Simulation summary

With r2SCAN+U, we obtain for BiCoF₅ (C2/c, no. 15) an energy offset ΔE to the next same-spin valence band of 0.00 eV.
With r2SCAN meta-GGA, we obtain for lanthanum beryllate (C2/c, no. 15) an E(VB) − E(VB−1) of 0.15 eV.